Simulation summary

Formula, Space group, Method, Computed band gap [eV]
CuUKS₃, #63, DFT-LDA, 0.0